Simulation summary

- tetragonal AgMg$_2$GaS$_4$ (space group I$\bar{4}$2m): AMSET without the carriers' screening of phonons (r2SCAN's bands fitted to HSE06's, with spin-orbit coupling) Fröhlich scattering fraction for holes in the impurity-free crystal at 600 K 93 %, AMSET peak σS² along the most favorable axis divided by σS² along the least favorable axis at equal p-type doping and 600 K 2.8, p-type PF_max (AMSET, best axis, 600 K) 6.4 μW/(cm K²), electrical conductivity σ computed with AMSET for 10¹⁹ cm⁻³ hole doping at 600 K 1 S/cm, hole drift mobility μ computed using AMSET at a carrier density of 10¹⁹ cm⁻³ and 600 K 1 cm2/V·s
- orthorhombic Mg$_2$PN$_3$ (space group Cmc2$_1$): AMSET without the carriers' screening of phonons (r2SCAN's bands fitted to HSE06's, with spin-orbit coupling) Fröhlich scattering fraction for holes in the impurity-free crystal at 600 K 75 %, AMSET peak σS² along the most favorable axis divided by σS² along the least favorable axis at equal p-type doping and 600 K 2.0, p-type PF_max (AMSET, best axis, 600 K) 7.6 μW/(cm K²), electrical conductivity σ computed with AMSET for 10¹⁹ cm⁻³ hole doping at 600 K 8 S/cm, hole drift mobility μ computed using AMSET at a carrier density of 10¹⁹ cm⁻³ and 600 K 5 cm2/V·s
- Mg2ZnS3 (space group Cc): AMSET without the carriers' screening of phonons (r2SCAN's bands fitted to HSE06's, with spin-orbit coupling) Fröhlich scattering fraction for holes in the impurity-free crystal at 600 K 88 %, AMSET peak σS² along the most favorable axis divided by σS² along the least favorable axis at equal p-type doping and 600 K 1.2, p-type PF_max (AMSET, best axis, 600 K) 10.9 μW/(cm K²), electrical conductivity σ computed with AMSET for 10¹⁹ cm⁻³ hole doping at 600 K 5 S/cm, hole drift mobility μ computed using AMSET at a carrier density of 10¹⁹ cm⁻³ and 600 K 3 cm2/V·s
- monoclinic beryllium diphosphide (space group C2/c): AMSET without the carriers' screening of phonons (r2SCAN's bands fitted to HSE06's, with spin-orbit coupling) Fröhlich scattering fraction for holes in the impurity-free crystal at 600 K 43 %, AMSET peak σS² along the most favorable axis divided by σS² along the least favorable axis at equal p-type doping and 600 K 1.2, p-type PF_max (AMSET, best axis, 600 K) 58.1 μW/(cm K²), electrical conductivity σ computed with AMSET for 10¹⁹ cm⁻³ hole doping at 600 K 148 S/cm, hole drift mobility μ computed using AMSET at a carrier density of 10¹⁹ cm⁻³ and 600 K 92 cm2/V·s
- tetragonal Ga$_2$SnTe (space group I$\bar{4}$2d): AMSET without the carriers' screening of phonons (r2SCAN's bands fitted to HSE06's, with spin-orbit coupling) Fröhlich scattering fraction for holes in the impurity-free crystal at 600 K 80 %, AMSET peak σS² along the most favorable axis divided by σS² along the least favorable axis at equal p-type doping and 600 K 1.0, p-type PF_max (AMSET, best axis, 600 K) 37.1 μW/(cm K²), electrical conductivity σ computed with AMSET for 10¹⁹ cm⁻³ hole doping at 600 K 178 S/cm, hole drift mobility μ computed using AMSET at a carrier density of 10¹⁹ cm⁻³ and 600 K 111 cm2/V·s
- tetragonal KSn (space group I4$_1$/acd): AMSET without the carriers' screening of phonons (r2SCAN's bands fitted to HSE06's, with spin-orbit coupling) Fröhlich scattering fraction for holes in the impurity-free crystal at 600 K 98 %, AMSET peak σS² along the most favorable axis divided by σS² along the least favorable axis at equal p-type doping and 600 K 2.4, p-type PF_max (AMSET, best axis, 600 K) 4.0 μW/(cm K²), electrical conductivity σ computed with AMSET for 10¹⁹ cm⁻³ hole doping at 600 K 10 S/cm, hole drift mobility μ computed using AMSET at a carrier density of 10¹⁹ cm⁻³ and 600 K 6 cm2/V·s
- rhombohedral ZnGaPS (space group R3m): AMSET without the carriers' screening of phonons (r2SCAN's bands fitted to HSE06's, with spin-orbit coupling) Fröhlich scattering fraction for holes in the impurity-free crystal at 600 K 94 %, AMSET peak σS² along the most favorable axis divided by σS² along the least favorable axis at equal p-type doping and 600 K 4.3, p-type PF_max (AMSET, best axis, 600 K) 22.4 μW/(cm K²), electrical conductivity σ computed with AMSET for 10¹⁹ cm⁻³ hole doping at 600 K 39 S/cm, hole drift mobility μ computed using AMSET at a carrier density of 10¹⁹ cm⁻³ and 600 K 24 cm2/V·s
- cubic CoScTe (space group F$\bar{4}$3m): AMSET without the carriers' screening of phonons (r2SCAN's bands fitted to HSE06's, with spin-orbit coupling) Fröhlich scattering fraction for holes in the impurity-free crystal at 600 K 96 %, AMSET peak σS² along the most favorable axis divided by σS² along the least favorable axis at equal p-type doping and 600 K 1.0, p-type PF_max (AMSET, best axis, 600 K) 36.4 μW/(cm K²), electrical conductivity σ computed with AMSET for 10¹⁹ cm⁻³ hole doping at 600 K 81 S/cm, hole drift mobility μ computed using AMSET at a carrier density of 10¹⁹ cm⁻³ and 600 K 51 cm2/V·s
- tetragonal Ag$_2$CdSiTe$_4$ (space group I$\bar{4}$2m): AMSET without the carriers' screening of phonons (r2SCAN's bands fitted to HSE06's, with spin-orbit coupling) Fröhlich scattering fraction for holes in the impurity-free crystal at 600 K 94 %, AMSET peak σS² along the most favorable axis divided by σS² along the least favorable axis at equal p-type doping and 600 K 1.1, p-type PF_max (AMSET, best axis, 600 K) 15.0 μW/(cm K²), electrical conductivity σ computed with AMSET for 10¹⁹ cm⁻³ hole doping at 600 K 52 S/cm, hole drift mobility μ computed using AMSET at a carrier density of 10¹⁹ cm⁻³ and 600 K 33 cm2/V·s
- AgGaTeSe (space group I212121): AMSET without the carriers' screening of phonons (r2SCAN's bands fitted to HSE06's, with spin-orbit coupling) Fröhlich scattering fraction for holes in the impurity-free crystal at 600 K 92 %, AMSET peak σS² along the most favorable axis divided by σS² along the least favorable axis at equal p-type doping and 600 K 1.3, p-type PF_max (AMSET, best axis, 600 K) 13.3 μW/(cm K²), electrical conductivity σ computed with AMSET for 10¹⁹ cm⁻³ hole doping at 600 K 36 S/cm, hole drift mobility μ computed using AMSET at a carrier density of 10¹⁹ cm⁻³ and 600 K 23 cm2/V·s
- tetragonal barium tritelluride (space group P$\bar{4}$2$_1$m): AMSET without the carriers' screening of phonons (r2SCAN's bands fitted to HSE06's, with spin-orbit coupling) Fröhlich scattering fraction for holes in the impurity-free crystal at 600 K 92 %, AMSET peak σS² along the most favorable axis divided by σS² along the least favorable axis at equal p-type doping and 600 K 2.2, p-type PF_max (AMSET, best axis, 600 K) 16.8 μW/(cm K²), electrical conductivity σ computed with AMSET for 10¹⁹ cm⁻³ hole doping at 600 K 6 S/cm, hole drift mobility μ computed using AMSET at a carrier density of 10¹⁹ cm⁻³ and 600 K 4 cm2/V·s
- Cu2InAlO4 (space group P-3m1): AMSET without the carriers' screening of phonons (r2SCAN's bands fitted to HSE06's, with spin-orbit coupling) Fröhlich scattering fraction for holes in the impurity-free crystal at 600 K 90 %, AMSET peak σS² along the most favorable axis divided by σS² along the least favorable axis at equal p-type doping and 600 K 8.8, p-type PF_max (AMSET, best axis, 600 K) 21.6 μW/(cm K²), electrical conductivity σ computed with AMSET for 10¹⁹ cm⁻³ hole doping at 600 K 3 S/cm, hole drift mobility μ computed using AMSET at a carrier density of 10¹⁹ cm⁻³ and 600 K 2 cm2/V·s
- Cd4TeSe3 (space group P-43m): AMSET without the carriers' screening of phonons (r2SCAN's bands fitted to HSE06's, with spin-orbit coupling) Fröhlich scattering fraction for holes in the impurity-free crystal at 600 K 93 %, AMSET peak σS² along the most favorable axis divided by σS² along the least favorable axis at equal p-type doping and 600 K 1.0, p-type PF_max (AMSET, best axis, 600 K) 9.0 μW/(cm K²), electrical conductivity σ computed with AMSET for 10¹⁹ cm⁻³ hole doping at 600 K 20 S/cm, hole drift mobility μ computed using AMSET at a carrier density of 10¹⁹ cm⁻³ and 600 K 12 cm2/V·s
- CuPt-ordered GaAlAs$_2$: AMSET without the carriers' screening of phonons (r2SCAN's bands fitted to HSE06's, with spin-orbit coupling) Fröhlich scattering fraction for holes in the impurity-free crystal at 600 K 88 %, AMSET peak σS² along the most favorable axis divided by σS² along the least favorable axis at equal p-type doping and 600 K 1.1, p-type PF_max (AMSET, best axis, 600 K) 31.9 μW/(cm K²), electrical conductivity σ computed with AMSET for 10¹⁹ cm⁻³ hole doping at 600 K 90 S/cm, hole drift mobility μ computed using AMSET at a carrier density of 10¹⁹ cm⁻³ and 600 K 56 cm2/V·s
- rhombohedral CdGaSbTe (space group R3m): AMSET without the carriers' screening of phonons (r2SCAN's bands fitted to HSE06's, with spin-orbit coupling) Fröhlich scattering fraction for holes in the impurity-free crystal at 600 K 89 %, AMSET peak σS² along the most favorable axis divided by σS² along the least favorable axis at equal p-type doping and 600 K 1.3, p-type PF_max (AMSET, best axis, 600 K) 23.3 μW/(cm K²), electrical conductivity σ computed with AMSET for 10¹⁹ cm⁻³ hole doping at 600 K 130 S/cm, hole drift mobility μ computed using AMSET at a carrier density of 10¹⁹ cm⁻³ and 600 K 81 cm2/V·s
- tetragonal Ba$_4$Bi$_2$O (space group I4mm): AMSET without the carriers' screening of phonons (r2SCAN's bands fitted to HSE06's, with spin-orbit coupling) Fröhlich scattering fraction for holes in the impurity-free crystal at 600 K 98 %, AMSET peak σS² along the most favorable axis divided by σS² along the least favorable axis at equal p-type doping and 600 K 59.6, p-type PF_max (AMSET, best axis, 600 K) 6.2 μW/(cm K²), electrical conductivity σ computed with AMSET for 10¹⁹ cm⁻³ hole doping at 600 K 66 S/cm, hole drift mobility μ computed using AMSET at a carrier density of 10¹⁹ cm⁻³ and 600 K 41 cm2/V·s
- ScNbPd2Sn2 (space group R3m): AMSET without the carriers' screening of phonons (r2SCAN's bands fitted to HSE06's, with spin-orbit coupling) Fröhlich scattering fraction for holes in the impurity-free crystal at 600 K 88 %, AMSET peak σS² along the most favorable axis divided by σS² along the least favorable axis at equal p-type doping and 600 K 3.0, p-type PF_max (AMSET, best axis, 600 K) 68.0 μW/(cm K²), electrical conductivity σ computed with AMSET for 10¹⁹ cm⁻³ hole doping at 600 K 47 S/cm, hole drift mobility μ computed using AMSET at a carrier density of 10¹⁹ cm⁻³ and 600 K 29 cm2/V·s
- chalcopyrite copper gallium disulfide: AMSET without the carriers' screening of phonons (r2SCAN's bands fitted to HSE06's, with spin-orbit coupling) Fröhlich scattering fraction for holes in the impurity-free crystal at 600 K 97 %, AMSET peak σS² along the most favorable axis divided by σS² along the least favorable axis at equal p-type doping and 600 K 1.0, p-type PF_max (AMSET, best axis, 600 K) 26.6 μW/(cm K²), electrical conductivity σ computed with AMSET for 10¹⁹ cm⁻³ hole doping at 600 K 22 S/cm, hole drift mobility μ computed using AMSET at a carrier density of 10¹⁹ cm⁻³ and 600 K 14 cm2/V·s
- BiNbO4 (space group Pnna): AMSET without the carriers' screening of phonons (r2SCAN's bands fitted to HSE06's, with spin-orbit coupling) Fröhlich scattering fraction for holes in the impurity-free crystal at 600 K 98 %, AMSET peak σS² along the most favorable axis divided by σS² along the least favorable axis at equal p-type doping and 600 K 1.8, p-type PF_max (AMSET, best axis, 600 K) 5.3 μW/(cm K²), electrical conductivity σ computed with AMSET for 10¹⁹ cm⁻³ hole doping at 600 K 2 S/cm, hole drift mobility μ computed using AMSET at a carrier density of 10¹⁹ cm⁻³ and 600 K 1 cm2/V·s
- In2GeS (space group I-42d): AMSET without the carriers' screening of phonons (r2SCAN's bands fitted to HSE06's, with spin-orbit coupling) Fröhlich scattering fraction for holes in the impurity-free crystal at 600 K 88 %, AMSET peak σS² along the most favorable axis divided by σS² along the least favorable axis at equal p-type doping and 600 K 1.3, p-type PF_max (AMSET, best axis, 600 K) 44.6 μW/(cm K²), electrical conductivity σ computed with AMSET for 10¹⁹ cm⁻³ hole doping at 600 K 18 S/cm, hole drift mobility μ computed using AMSET at a carrier density of 10¹⁹ cm⁻³ and 600 K 11 cm2/V·s
- orthorhombic bismuth tantalate (space group Pnna): AMSET without the carriers' screening of phonons (r2SCAN's bands fitted to HSE06's, with spin-orbit coupling) Fröhlich scattering fraction for holes in the impurity-free crystal at 600 K 95 %, AMSET peak σS² along the most favorable axis divided by σS² along the least favorable axis at equal p-type doping and 600 K 1.4, p-type PF_max (AMSET, best axis, 600 K) 3.9 μW/(cm K²), electrical conductivity σ computed with AMSET for 10¹⁹ cm⁻³ hole doping at 600 K 1 S/cm, hole drift mobility μ computed using AMSET at a carrier density of 10¹⁹ cm⁻³ and 600 K 1 cm2/V·s
- chalcopyrite zinc silicon arsenide (space group I$\bar{4}$2d): AMSET without the carriers' screening of phonons (r2SCAN's bands fitted to HSE06's, with spin-orbit coupling) Fröhlich scattering fraction for holes in the impurity-free crystal at 600 K 88 %, AMSET peak σS² along the most favorable axis divided by σS² along the least favorable axis at equal p-type doping and 600 K 1.1, p-type PF_max (AMSET, best axis, 600 K) 42.1 μW/(cm K²), electrical conductivity σ computed with AMSET for 10¹⁹ cm⁻³ hole doping at 600 K 123 S/cm, hole drift mobility μ computed using AMSET at a carrier density of 10¹⁹ cm⁻³ and 600 K 76 cm2/V·s
- trigonal BaInGeH (space group P3m1): AMSET without the carriers' screening of phonons (r2SCAN's bands fitted to HSE06's, with spin-orbit coupling) Fröhlich scattering fraction for holes in the impurity-free crystal at 600 K 95 %, AMSET peak σS² along the most favorable axis divided by σS² along the least favorable axis at equal p-type doping and 600 K 5.0, p-type PF_max (AMSET, best axis, 600 K) 19.0 μW/(cm K²), electrical conductivity σ computed with AMSET for 10¹⁹ cm⁻³ hole doping at 600 K 150 S/cm, hole drift mobility μ computed using AMSET at a carrier density of 10¹⁹ cm⁻³ and 600 K 94 cm2/V·s
- tetragonal InAlSb$_2$ (space group P$\bar{4}$m2): AMSET without the carriers' screening of phonons (r2SCAN's bands fitted to HSE06's, with spin-orbit coupling) Fröhlich scattering fraction for holes in the impurity-free crystal at 600 K 86 %, AMSET peak σS² along the most favorable axis divided by σS² along the least favorable axis at equal p-type doping and 600 K 1.1, p-type PF_max (AMSET, best axis, 600 K) 32.7 μW/(cm K²), electrical conductivity σ computed with AMSET for 10¹⁹ cm⁻³ hole doping at 600 K 153 S/cm, hole drift mobility μ computed using AMSET at a carrier density of 10¹⁹ cm⁻³ and 600 K 96 cm2/V·s